DFT results

SCAN+rVV10 predicts that the point defect Bi_{Se} in WSeTe [Pmmn, #59] (site fraction 1/8) (remark: doubtful: it includes the strain energy of another functional's geometry) has a substitution energy E_sub of 2.33 eV. HISS gives the (100) surface of CaIn2Ga2 [I4/mmm] (6.8 Å film) (remark: doubtful: it includes the strain energy of another functional's geometry) a γ_surf of 0.62 J m-2. optPBE-vdW predicts that TiTa₂NbC₄ [P4mm, #99] has a N(E) within ~0.4 eV of EF of 0.330 states/eV per atom. HSE predicts that Au2Zn3 [P-3m1] has a N(E) within ~0.2 eV of EF of 0.272 states/eV per atom.